Simulation summary

When the gas-phase reaction BCl2(OtBu) → BCl(OtBu) + Cl is calculated with a collision-limit estimate on r2SCAN-D4//PBE0-D3(BJ) (remark: not checked against measurements), the log10 of an upper bound on the high-pressure rate constant in s⁻¹ (200 °C) is -35.2, the log10 of an upper bound on the high-pressure rate constant in s⁻¹ (300 °C) is -26.0 and the log10 of an upper bound on the high-pressure rate constant in s⁻¹ (400 °C) is -19.6.
We ran r2SCAN+rVV10 on hydroxylated rutile SnO2(110), with 4.7 terminal OH and 4.7 bridging OH per nm², after adsorbing 4.7 HCl per nm² (cell area 1.29 nm²) (remark: sensitive to the slab's thickness) and found that its mean Bader charge before the modification (surface Sn bonded to 1 Cl of the added atoms) is 2.60 e, its mean Bader charge after the modification (surface Sn bonded to 1 Cl of the added atoms) is 2.54 e, its mean length of the intact back bonds to O before the modification (surface Sn bonded to 1 Cl of the added atoms) is 2.078 Å and its mean length of the intact back bonds to O after the modification (surface Sn bonded to 1 Cl of the added atoms) is 2.073 Å.
When the sublimation Mg2(thd)2(dmamp)2(s) → Mg2(thd)2(dmamp)2(g) (molecular crystal, space group P-1, 1 formula unit per primitive cell) is calculated with r2SCAN+rVV10//rev-vdW-DF2 (remark: the same calculation in rev-vdW-DF2 missed its lab check on differences between like compounds), the static sublimation energy (no vibrations) is 177.3 kJ/mol and the sublimation enthalpy at 298 K (estimated as the static energy minus 2RT) is 172.3 kJ/mol.
When one V atom on free-standing graphene with a divacancy whose 4 rim atoms each carry one H is calculated with HSE06+rVV10 on r2SCAN+rVV10 geometries (remark: the same calculation in r2SCAN+rVV10 missed its lab check), the binding energy (at its deepest site, against the free atom, positive if bound) is 1.70 eV, the energy relative to the free atom (at the transition state for passing through) is -0.96 eV, the energy relative to an adatom on the pristine sheet (at its deepest site) is -0.94 eV and the energy relative to an adatom on the pristine sheet (at the transition state for passing through) is -0.20 eV.
When tricarbonyl(trimethylenemethane)ruthenium adsorbed on a full inhibitor layer of butanethiol (bound by BuSH → C4H9S* + ½ H2; 6.1 per nm²), less one molecule per cell, on bare Cu(111) (1.48 nm² cell, gas at 10 Pa) is calculated with transition-state theory on r2SCAN+rVV10 (remark: not checked against measurements; with estimated vibrations), the log10 of the equilibrium fractional coverage by the intact molecule, ignoring reactions (250 °C) is -9.1.
When EtCOOH adsorbed on fluorinated α-Al2O3(0001), with 15.3 bridging F per nm² (coverage 0.73 per nm², intact) is calculated with RPBE-D3//r2SCAN+rVV10 (remark: not checked against measurements), the adsorption energy (negative if bound) is -0.31 eV.
We ran r2SCAN+rVV10 on Zn-Mo co-doped wurtzite GaN with 12.5% Zn and 4.17% Mo on the cation sites (fully relaxed Ga40Zn6Mo2N48 supercell, one special quasi-random structure) and found that its mean Born effective charge of Ga (perpendicular to c) is 2.71 e, its mean Born effective charge of Ga (along c) is 2.83 e, its mean Born effective charge of Zn (perpendicular to c) is 1.94 e, its mean Born effective charge of Zn (along c) is 2.11 e, its mean Born effective charge of Mo (perpendicular to c) is 3.33 e and its mean Born effective charge of Mo (along c) is 4.33 e.
We ran PBEsol on rescaled r2SCAN geometries on a free-standing 1.05 nm thick (110) film of RhAl in Pm-3m (5 atomic layers, with 8 N atoms/nm² adsorbed in an ordered layer on the top face, 300 K, current along [1-10]) (remark: not checked against measurements; functionals differ widely on its moments) and found that its ballistic conductance per width is 5.40 G₀/nm, its ballistic conductance per cross-sectional area is 0.398 ×10¹⁵ S/m², its ratio to the bulk's ballistic conductance per area is 0.941, its ratio to the bulk's conductivity (at the same constant relaxation time) is 0.628 and its ratio to the clean film's ballistic conductance (along the same crystal direction) is 1.02.
We ran r2SCAN+rVV10 on polar orthorhombic (Pca21) ZrO2 with N on 3.12% of the anion sites and compensating vacancies on 1.56% of the O sites (stress-free, Zr32O61N2 cell, single domain, axis 1 the long one and 3 along the polarization as counted from fluorite) (remark: not checked against measurements) and found that its piezoelectric constant d33 is -1.7 pm/V, its piezoelectric constant d31 is -1.8 pm/V, its piezoelectric constant d32 is -3.0 pm/V, its piezoelectric constant d15 is -2.2 pm/V, its piezoelectric constant d24 is 8.6 pm/V and its piezoelectric constant d33,f of a clamped film (along c) is -3.25 pm/V.
We ran r2SCAN ΔSCF on r2SCAN+rVV10 geometries on a Ge atom (in Cl3Ge; bonded to 3 Cl, and to Co of the surface) of reacted GeCl4 (split into Cl3Ge (on Co and Si) and Cl (on Co and Si)) on clean CoSi2(111) with the surface stacking sequence Si/Co/Si (at a coverage of 0.91/nm²) (remark: its lab check passed, but had no case like this; a 3p hole stands in for the 3d one; other products may be lower) and found that its core-level Ge 3d5/2 binding energy (from the Fermi level, calibrated to one measured line) is 30.56 eV.
When a Ge atom (bonded to 2 Si at 2.38 Å and 2 Ge at 2.41 to 2.42 Å; 9.0 Å into the Si0.5Ge0.5 from the interface) in a stack of SiO2 on Si0.5Ge0.5(001) pseudomorphic to Si is calculated with r2SCAN ΔSCF on HSE06 geometries (remark: atoms' shifts narrowly missed their lab check; one small model of the interface; the alloy is an ordered stand-in), the core-level Ge 2p binding-energy shift (relative to the mean line inside the Si0.5Ge0.5) is -0.01 eV.
When the reaction Al* + 3 F* + 2 pyridine(g) → AlF3(py)2(g) (py = pyridine) at the added Al atom (originally bonded to 5 F) on α-AlF3(01-12) with an added AlF3 monomer (cell area 1.92 nm²) is calculated with HSE06-D3(BJ)//r2SCAN+rVV10 (remark: not checked against measurements), the overall reaction energy per atom removed is 0.46 eV.
When a C atom (bonded to H and 2 C; one of 3 alike) of intact adsorbed MgCp2 on hydroxylated m-HfO2(-111) slab with 2.3 singly coordinated and 2.3 bridge-bonded OH groups per nm² of surface (at a coverage of 0.76/nm²) is calculated with r2SCAN ΔSCF on r2SCAN+rVV10 geometries (remark: not checked against measurements; partly dissociated, with a bond stretched by over 18%), the core-level C 1s binding-energy shift (relative to C bonded to H, 2 C and Mg in gaseous MgCp2) is -1.72 eV, the initial-state part of the C 1s shift (relative to C bonded to H, 2 C and Mg in gaseous MgCp2) is -0.38 eV and the final-state (screening) part of the C 1s shift (relative to C bonded to H, 2 C and Mg in gaseous MgCp2) is -1.34 eV.
We ran r2SCAN ΔSCF on r2SCAN+rVV10 geometries on a surface O atom (bonded to 3 La, and to Si of the adsorbate; 0.1 Å below the adsorbate-free surface's top heavy atom) beside the adsorbed product of the step O-H* + SiMe3(NMe2) → O-SiMe3* + HNMe2 on hexagonal La2O3(0001) hydroxylated to 10.0 OH groups/nm² (at a coverage of 0.83/nm²) (remark: its lab check passed, but had no case like this; one of several forms of this termination; the surface is metastable, as it has a lower form; the substrate's O line converged slowly; the product may have lower forms; a little less sure, as it converged slowly) and found that its core-level O 1s binding-energy shift (relative to the substrate's own line) is 1.80 eV and its final-state (screening) part of the O 1s shift (relative to the substrate's own line) is 0.95 eV.
When Fe on Al's site in zinc-blende AlP in F-43m is calculated with DD-RSH-CAM, the distance from the Fe atom to its nearest neighbour, P (charge 0) is 2.40 Å, the displacement of the Fe atom from the lattice site (charge 0) is 0.02 Å, the distance from the Fe atom to its nearest neighbour, P (charge -1) is 2.42 Å and the displacement of the Fe atom from the lattice site (charge -1) is 0.01 Å.
When the aqueous cleavage of the In-Sb bond of InCl2(H2O)-SbH2 (a cluster model of InSb) by acid hydrolysis with H3O⁺ (3 further explicit waters, etchant at 1 mol/L, hydrolysis) is calculated with ωB97M-V/SMD//B3LYP-D4 (remark: this method missed its lab check; includes the metal's uptake of water; the metal may hold too few waters), the electronic energy of the reactant complex relative to the separated reactants is -48.9 kJ/mol, the electronic energy of the first transition state relative to the separated reactants (2 H transfers) is 49.3 kJ/mol, the electronic energy of the intermediate relative to the separated reactants (with the bond whole and no new group other than water on the metal) is -23.4 kJ/mol and the electronic energy of the product complex relative to the separated reactants is -30.1 kJ/mol.